Crystal  Space group  System  Functional  two-pitch best-focus delta of the mask [nm]  Contrast of the reticle's dense line/space pattern [%]
Bi2BaO4  C2/m, monoclinic  gap: HSE06  Meep, on r²SCAN+rVV10 with the gap of HSE06  9.9  100